DFT results

* ZrSnC2 (P3m1): DFT-PBEsol K_0 137 GPa